First-principles data

* V4CrMn3 (space group P4/mmm): r²SCAN calculated bandgap energy 0.00 eV
* Au-Cu compound Au₃Cu (space group R-3m), (11-20) surface, 8.5 Å film: LDA calculated bandgap energy 0.00 eV [expt.: bulk Au3Cu (ordered L1_2, Pm-3m): band gap = 0 eV (metallic, no gap)]
* Y2Se3 (space group R-3c), (10-11) surface, 8.8 Å film: HSE06 calculated bandgap energy 2.81 eV
* Y-Rh-Zn compound YRh₂Zn₂ (space group P4/mbm), (100) surface, 7.2 Å film: HSE12 calculated bandgap energy 0.00 eV
* BaVSn₂F₈ (barium vanadium tin fluoride) (space group P-1), (010) surface, 16.5 Å film: HISS calculated bandgap energy 2.88 eV
* AgBr₃ (silver bromide) (space group R-3m): HSEsol calculated bandgap energy 1.14 eV
* Ti-Ru-Ni-Al compound TiRu₂Ni₃Al₄, slab cut parallel to the (110) plane, about 8 Å thick, with Si for the outermost Al: HSE06 calculated bandgap energy 0.00 eV
* Cs₂VOF₅ (space group I4mm): N12-SX calculated bandgap energy 4.82 eV